{"compound": "NiSi(111) slab with one Sn atom substituted at the Si site 2.5 Å below its Ni/Si-terminated surface", "system": "axes b < a < c", "method": "RPBE on rescaled rev-vdW-DF2 geometries", "remark": "the same calculation in rev-vdW-DF2 missed its lab check on pure metals", "impurity formation energy E_form for Sn in place of Si, relative to the elemental solids α-Sn and Si [eV]": 1.23, "energy of segregation from the corresponding site 4.9 Å deep to this site (negative if favorable) [eV]": -0.04}
{"compound": "interstitial hydrogen in amorphous indium gallium zinc oxide (In:Ga:Zn = 1:4:1)", "system": "Fermi level at the conduction band minimum, against ½H2", "method": "HSE06", "remark": "a learned potential made the glass; the activation energy is too high, to judge by measurements", "standard deviation over samples of the lowest formation energy plus long-range migration barrier, charge +1 [eV]": 0.13}
{"compound": "Ru(0001) (clean surface)", "system": "reaction Hf(NMe2)4 → C8H23HfN4* + H* (by C-H scission; Hf(NMe2)4 = tetrakis(dimethylamido)hafnium) at a full inhibitor layer of 1,3-dimethylimidazol-2-ylidene (bound by IMe → C5H7N2* + ½ H2; 3.8 per nm²), 1.57 nm² cell, gas at 10 Pa", "method": "transition-state theory on optB88-vdW//r2SCAN+rVV10", "remark": "not checked against measurements; a higher saddle may lie on the way; a product has no bond to the surface, and might desorb; with estimated vibrations", "log10(k_rev/s⁻¹) at 250 °C": -4.1}
{"compound": "H-covered Si(110)", "system": "reaction Si3H8(g) + H* → SiH3* + Si2H6(g) (exchange with a surface group; the molecule's Si atom gives one of its own H atoms to the leaving group, and takes the surface's) at a surface Si atom, 1.25 nm² cell", "method": "RPBE//r2SCAN+rVV10", "remark": "not checked against measurements", "energy barrier measured from the adsorbed state [eV]": 1.70, "TS energy vs. separated reactants [eV]": 1.92, "reverse barrier height with respect to the products in their adsorbed state [eV]": 1.67, "energetic span of the reaction path, desorption included (largest rise from any state to a later one) [eV]": 1.92}
{"compound": "the gas-phase reaction MoOF4 + Si(NH2)(OSiH3)3 → MoO(NHSi(OSiH3)3)F3 + HF", "system": "second reactant: a molecular model of an amino group on oxide; surface modeled: silicon oxynitride", "method": "ωB97X-D3(BJ)", "reacting Mo-F bond length in reactant 1 [Å]": 1.84, "MBO of the reacting Mo–F bond in reactant 1": 0.90, "Mo partial charge in the first reactant (Hirshfeld scheme) [e]": 1.13, "separation between the H and N atoms of the second reactant's reacting bond [Å]": 1.01, "Mayer bond order of the reacting H-N bond in the second reactant": 0.93}
{"compound": "InGaZnO4 with an amorphous structure", "system": "O atom (bonded to 2 In and 1 Zn; 3.17 Å from the defect) at an O vacancy (charge +2; the missing O was bonded to 2 In and 2 Zn; nearest metals Zn at 2.2 Å, In at 2.3 Å, In at 2.4 Å, Zn at 2.5 Å and Zn at 3.4 Å)", "method": "r2SCAN", "remark": "such values missed their lab check; a learned potential made the glass", "¹⁷O NMR quadrupolar coupling parameter C_Q [MHz]": 4.19, "η_Q": 0.28}
{"compound": "reaction AlCpI2* → AlCpI* + I* on Al/Co-terminated CoAl(110)", "method": "RPBE//rev-vdW-DF2", "remark": "this method puts whole depositions too far uphill; a bond is so stretched that an adsorbate may be little more than its pieces; close to its periodic image, so may depend on the cell's size", "energy of reaction with all species adsorbed separately [eV]": -0.16}
{"compound": "the gas-phase dissociative electron attachment e⁻ + Ir(OAc) → Ir⁻ + OAc", "method": "ωB97M-V//ωB97X-D3(BJ)", "remark": "not checked against measurements; a ground state's spin is unsure", "thermodynamic threshold energy at 0 K [eV]": 1.88}
{"compound": "parallel-oriented BN bilayer during a lateral shift of its top layer from Ab Bc to Ab Ca stacking", "system": "at -1% biaxial strain, sites lettered from the bottom, anions in capitals", "method": "LDA", "remark": "not checked against measurements; the LDA lacks long-range dispersion", "energy per unit area required to separate the layers [meV Å⁻²]": 10.37}
{"compound": "conversion of surface-bound SiCl2OC(CH3)(CHC(CH3)(O)) to surface-bound SiClOC(CH3)(CHC(CH3)(O)) plus one Cl adatom on the silicon-terminated (011) face of IrSi (b the shortest axis, c the longest)", "method": "harmonic transition-state theory on r2SCAN+rVV10//rev-vdW-DF2", "remark": "the same calculation in rev-vdW-DF2 missed its lab check on barriers", "log10 k_fwd (s⁻¹) at 200 °C": 10.9, "log10 k_fwd (s⁻¹) at 300 °C": 11.3, "log10 k_fwd (s⁻¹) at 400 °C": 11.5, "log10 of the reverse reaction rate per site in s⁻¹ at unit coverages and 300 °C": 1.0}
{"compound": "amorphous In-Ga-Zn oxide (In:Ga:Zn = 4:2:3)", "system": "O atom (bonded to 1 In and 3 Zn; 3.05 Å from the defect) at an O vacancy holding one H (charge -1; as H on metal; the missing O was bonded to 1 In, 1 Ga and 2 Zn; nearest metals Ga at 1.7 Å, Zn at 2.1 Å, In at 2.5 Å, Zn at 2.9 Å and Zn at 3.5 Å)", "method": "r2SCAN", "remark": "not checked against measurements; a learned potential made the glass; it may ionize in a larger cell; metals trap two of the electrons, and in HSE06 such forms are almost never as stable as charge +1; without the cell's charged background, about 0.2 eV higher per unit of positive charge; with the core hole its sign may differ", "O 1s XPS binding energy shift (initial-state approximation) referenced to the mean of all O sites in the defect-free film [eV]": -0.15, "O 1s binding energy shift in the initial-state approximation, relative to the same atom without the defect [eV]": 0.25}
{"compound": "Al-terminated Cmmm Al2Ti(010) with a flat, clean surface", "system": "cut with its top layer 1.89 Å above the next (Ti) layer, primitive surface cell, with the a axis shorter than b", "method": "r2SCAN", "surface interlayer relaxation Δd_12/d_0 (negative for contraction) [%]": 2.8}
{"compound": "Ga2O3 with an amorphous structure", "system": "O atom (bonded to 3 Ga; 1.61 Å from the defect) at an O vacancy holding two H (charge +2; as one H on metal and a hydroxyl; the missing O was bonded to 3 Ga; nearest metals Ga at 1.8 Å, Ga at 1.9 Å, Ga at 2.2 Å, Ga at 2.8 Å and Ga at 2.9 Å)", "method": "r2SCAN", "remark": "such values missed their lab check; a learned potential made the glass", "¹⁷O NMR quadrupolar coupling parameter C_Q [MHz]": -4.39, "η_Q": 0.75}
{"compound": "non-crystalline SiO2 with free OH at an areal density of 1.4 nm⁻²", "system": "etch step (*O)3Si(OH) + HF(g) → (*O)3SiF + H2O(g) (HF replacing OH), at the Si that starts bonded to O at 1.62, O at 1.63, O at 1.65 and O at 1.66 Å, whose 1.62 Å bond breaks, 1.45 nm² cell", "method": "HSE06-D3(BJ)//r2SCAN+rVV10 with a CCSD(T) cluster correction", "remark": "not checked against measurements; one patch of a glass that a learned potential made; one site of one small amorphous model; the surface is metastable, as it has a lower form", "reactant adsorption energy (negative if bound) [eV]": -0.39, "energy of the separated products relative to the separated reactants [eV]": -0.39, "ΔE (separated reactants → adsorbed products) [eV]": -0.42, "desorption energy E_des of the volatile product [eV]": 0.03}
{"compound": "a-Al2O3 slab with 7.2 surface OH per nm²", "system": "reaction O-H* + Mo(NtBu)2(NMe2)2 → O-Mo(NtBu)2(NMe2)* + HNMe2 (Mo(NtBu)2(NMe2)2 = bis(tert-butylimido)bis(dimethylamido)molybdenum) at a full inhibitor layer of aniline (bound by aniline + OH* → C6H6N* + H2O; 4.5 per nm²), less one molecule per cell,, 1.11 nm² cell", "method": "r2SCAN+rVV10", "remark": "not checked against measurements; crowded by its periodic images; from a constrained structure, not a true saddle; one patch of a glass that a learned potential made; the slab has a lower form", "reaction barrier from the adsorbed state [eV]": 6.28}
{"compound": "3C-silicon carbide", "space_group": "F-43m, cubic", "system": "Nb(C) center, charge +1, Nb relaxed off the site, no free-carrier scattering, 1e20 defects/cm³", "method": "r2SCAN + T-matrix and Boltzmann transport", "remark": "this method missed its lab check on dopants that give free carriers", "mode-averaged phonon scattering rate at 2 THz due solely to defect-induced mass disorder [ns⁻¹]": 0.66, "mode-averaged phonon scattering rate at 3 THz due solely to defect-induced mass disorder [ns⁻¹]": 4.8, "mode-averaged phonon scattering rate at 4 THz due solely to defect-induced mass disorder [ns⁻¹]": 28, "mode-averaged phonon scattering rate at 6 THz due solely to defect-induced mass disorder [ns⁻¹]": 350, "mode-averaged phonon scattering rate at 8 THz due solely to defect-induced mass disorder [ns⁻¹]": 98, "mode-averaged phonon scattering rate at 12 THz due solely to defect-induced mass disorder [ns⁻¹]": 68}
{"compound": "clean (110)-oriented RuAl surface", "system": "surface Al atom (bonded to 6 Ru and 4 Al, and to Cl and Si of the adsorbate; level with the adsorbate-free surface's top heavy atom) beside reacted SiCl2 (split into ClSi (on Al and Ru) and Cl (on Al and Ru)), coverage 1.00 per nm²", "method": "r2SCAN ΔSCF on r2SCAN+rVV10 geometries", "remark": "its lab check passed, but had no case like this; its calibration, in a metal, may not carry over; other products may be lower", "Al 2p3/2 binding energy (referenced to the Fermi level, calibrated to one measured line) [eV]": 72.61}
{"compound": "disilicon dinitride oxide (Si2N2O)", "space_group": "Cmc21, orthorhombic", "system": "V(Si)-F(O) associate, charge -3", "method": "r2SCAN", "2-atom average of the N net atomic charge (Bader) at 2.3 Å from the defect center [e]": -2.21, "Bader charge of one Si atom 2.4 Å from the defect center [e]": 3.13, "Bader charge of one N atom 2.4 Å from the defect center [e]": -2.21, "Bader charge of one Si atom 3.0 Å from the defect center [e]": 3.10, "Bader charge of one Si atom 3.2 Å from the defect center [e]": 3.10, "2-atom average of the N net atomic charge (Bader) at 3.2 Å from the defect center [e]": -2.31}
{"compound": "Mo on an outer site of N in free-standing monolayer MoSi2N4", "method": "r2SCAN+rVV10", "remark": "such values missed their lab check", "acceptor level (0/−1) above E_v [eV]": 1.93, "acceptor level (0/−1) below E_c [eV]": -0.02, "vacuum-aligned ε(0/-1) [eV]": -3.54}
{"compound": "gas-phase dissociative ionization e⁻ + Te(tBu) → Te + tBu⁺ + 2 e⁻", "method": "r2SCAN-D4//ωB97X-D3(BJ)", "remark": "not checked against measurements", "thermodynamic threshold energy at 0 K [eV]": 8.59}
{"compound": "gas-phase dissociation SnH2(NMe2) → SnH(NMe2) + H", "method": "B2GP-PLYP-D3(BJ)//ωB97X-D3(BJ)", "remark": "not checked against measurements", "energy required to break the bond at T = 0 K [eV]": 1.34}
{"compound": "reaction Ta((CH3)3CN)(N(CH3)2)2(NH2)* → Ta((CH3)3CN)(HN(CH3)2)(N(CH3)2)(NH)* on N-terminated ε-TaN(10-11)", "method": "RPBE//rev-vdW-DF2", "remark": "this method puts whole depositions too far uphill", "energy of reaction with all species adsorbed separately [eV]": -1.24}
{"compound": "fourth transition state in the aqueous cleavage of the Si-N bond of Si(NH2)(OH)2-N(SiH3)2 (a cluster model of silicon nitride) by HF2⁻", "system": "3 further explicit waters, etchant at 1 mol/L, associative path; at this point: Si-N breaks", "method": "ωB97M-V/SMD//B3LYP-D4", "Si-N WBO (bond to leaving group)": 0.15, "IAO partial charge of the central Si [e]": 1.91, "IAO charge q(N) of the leaving atom [e]": -1.17}
{"compound": "dissociation of adsorbed SiCl2F2 into SiCl2F* and F* on Si-terminated C54 TiSi2(111)", "method": "harmonic transition-state theory on optB88-vdW//rev-vdW-DF2", "remark": "the same calculation in rev-vdW-DF2 missed its lab check on barriers; DFT didn't follow the whole path", "log10 k_fwd (s⁻¹) at 200 °C": 4.7, "log10 k_fwd (s⁻¹) at 300 °C": 5.9, "log10 k_fwd (s⁻¹) at 400 °C": 6.8, "log10 of the reverse reaction rate per site in s⁻¹ at unit coverages and 300 °C": 3.7, "reactive sticking coefficient at 300 °C (log10)": -6.9}
{"compound": "Ge(100)-(2×1), with one Cl on each dimer atom", "system": "etch step (*Ge)2(*GeCl)GeCl + Cl2(g) → (*Ge)2GeCl2 + *GeCl2 (Cl2 breaking the Ge-Ge dimer bond), 1.28 nm² cell", "method": "HSE06-D3(BJ)//r2SCAN+rVV10", "remark": "not checked against measurements", "adsorption energy before reaction (negative if bound) [eV]": -0.20, "ΔE_rxn (separated reactants → product) [eV]": -1.60}
{"compound": "gaseous RuCl3Br", "system": "name: bromotrichlororuthenium", "method": "ωB97X-D3(BJ)", "remark": "a ground state's spin is unsure", "ZPE correction [eV]": 0.131, "lowest harmonic vibrational wavenumber [cm-1]": 81, "highest normal-mode frequency (harmonic) [cm-1]": 456}
{"compound": "aqueous cleavage of the Si-C bond of Si(OH)3-C≡CH (a cluster model of a low-k film, as made or after a plasma) by F⁻", "system": "3 further explicit waters, etchant at 1 mol/L, associative path", "method": "r2SCAN-D4/SMD//B3LYP-D4", "remark": "this method missed its lab check", "reactant-complex free energy at 25 °C, referenced to the free reactants [kJ mol⁻¹]": -0.1, "activation free energy from the separated reactants to the first transition state (Si–F bond formation) at 25 °C [kJ mol⁻¹]": 27.1, "relative Gibbs energy of intermediate 1 (adduct, 25 °C, separated reactants = 0) [kJ mol⁻¹]": 14.2, "Gibbs energy of the second transition state relative to the separated reactants (Si-C breaks, 25 °C) [kJ/mol]": 47.1, "ΔG of the second intermediate vs. separated reactants (bond broken, new group bound to the center, 25 °C) [kJ mol⁻¹]": 14.3, "ΔG(TS3, 2 H transfers) vs. separated reactants at 25 °C [kJ mol⁻¹]": 20.0}
{"compound": "wz-AlN with a cation-site Yb concentration of 8.33%", "system": "stress-free, one quasi-random Al44Yb4N48 cell", "method": "r2SCAN", "remark": "not checked against measurements", "lattice constant a [Å]": 3.163, "unit-cell edge c [Å]": 5.019}
{"compound": "neutral Te atom interacting with a neutral Ir atom in vacuum", "system": "lowest electronic state found, classical scattering by the repulsive part of the potential, Ir striking Te at rest, by laboratory energy", "method": "scalar-relativistic r2SCAN", "remark": "not checked against measurements", "nuclear stopping cross-section ε_n at an incident energy of 251 eV [eV Å²]": 682, "nuclear stopping cross-section ε_n at an incident energy of 752 eV [eV Å²]": 1360, "nuclear stopping cross-section ε_n at an incident energy of 2506 eV [eV Å²]": 2630, "nuclear stopping cross-section ε_n at an incident energy of 7519 eV [eV Å²]": 4440}
{"compound": "Mo(110) with 8.0 F per nm² on its terrace", "system": "etch step *MoF3 + *F → MoF4(g) (the Mo is an adatom, and takes F from the terrace), 1.12 nm² cell", "method": "r2SCAN+rVV10", "ZPVE correction to the reaction barrier [eV]": -0.02}
{"compound": "gaseous V(NMe2)2", "system": "name: bis(dimethylamido)vanadium", "method": "binary-encounter-Bethe (BEB) theory on Hartree-Fock orbitals with an ωB97M-V threshold", "remark": "not checked against measurements; Hartree-Fock's electronic state may differ from DFT's", "total electron-impact ionization cross section at 50 eV [Å²]": 18.5, "total electron-impact ionization cross section at 70 eV [Å²]": 19.7, "total electron-impact ionization cross section at 100 eV [Å²]": 19.3, "total electron-impact ionization cross section at 200 eV [Å²]": 15.5, "total electron-impact ionization cross section at 500 eV [Å²]": 9.25, "total electron-impact ionization cross section at 1000 eV [Å²]": 5.64}
{"compound": "Si(110) surface with all other surface sites capped by H", "system": "reaction SiH2Cl* → SiH* + HCl(g) (elimination from an adsorbed fragment; the group's Cl leaves with one of its own H atoms) at two bonded surface atoms (Ge-SiH2Cl and Ge-H), 1.25 nm² cell", "method": "r2SCAN+rVV10", "remark": "not checked against measurements", "overall reaction energy, products separated [eV]": 2.98, "surface reaction energy excluding product desorption [eV]": 2.69, "desorption energy of the gas-phase product [eV]": 0.29}